Computed values

r2SCAN predicts that a Ni7O8(100) slab (Fm-3m) (remark: may be polar) has a surface energy of 1.2 J/m². r2SCAN predicts that a zinc molybdate(301) slab (I-4) has a surface energy of 0.4 J/m². r2SCAN+rVV10 gives Mg2AlAsN4 (I-4) a shear modulus of 87 GPa and a Young's modulus of 222 GPa. r2SCAN+U predicts that Mg3VO4 (Pm-3m) (temperature: 300) (remark: without scattering by spins) has a lattice thermal conductivity in its best direction at 300 K by the Boltzmann equation in r2SCAN+U of 44.63 W/(m K), a mean lattice thermal conductivity with one isotope of each element at 300 K by the Boltzmann equation in r2SCAN+U of 46.92 W/(m K), a lattice thermal conductivity along a at 300 K by the Boltzmann equation in r2SCAN+U of 44.63 W/(m K), a lattice thermal conductivity along b at 300 K by the Boltzmann equation in r2SCAN+U of 44.63 W/(m K) and a lattice thermal conductivity along c at 300 K by the Boltzmann equation in r2SCAN+U of 44.63 W/(m K). r2SCAN predicts that Pt2Ga2Al (P3m1) has a root-mean-square Fermi velocity of 10.78 10⁵ m/s, a plasma frequency along a of 6.17 eV, a plasma frequency along b of 6.17 eV and a plasma frequency along c of 4.08 eV. r2SCAN predicts that HfNb4Cu2 (I4mm) has a bulk modulus of 161 GPa. Boltzmann equation in r2SCAN+rVV10 predicts that gold monosulfide (P2_1/c) (temperature: 300) has a mean lattice thermal conductivity at 300 K by the Boltzmann equation in r2SCAN of 6.47 W/(m K), a lattice thermal conductivity in its worst direction at 300 K by the Boltzmann equation in r2SCAN of 3.90 W/(m K), a ratio of the best direction's lattice thermal conductivity to the worst's at 300 K by the Boltzmann equation in r2SCAN of 2.29, a mean width of the phonons, as a share of their frequency, at 300 K by the Boltzmann equation in r2SCAN of 0.57 % and a share of the lattice thermal conductivity that is tunnelling between modes at 300 K by the Boltzmann equation in r2SCAN of 1.03 %. r2SCAN gives Al3B8 (Fmmm) a volume of 9 Å³ per atom. r2SCAN gives a HfSnO4(101) slab (P2_12_12) a surface energy of 1.6 J/m². r2SCAN gives Ta3WNi4B4 (Pmn2_1) a volume of 11 Å³ per atom. DD-RSH-CAM with spin-orbit coupling gives TlNbO2F2 (Amm2) a calculated excess of the least direct gap over the band gap by DD-RSH-CAM of 0.79 eV. r2SCAN gives Mg3Ta6O11 (P-3m1) a density of 9.40 g/cm³, an energy above competing phases of 5 meV/atom and a cohesive energy of 6.86 eV/atom.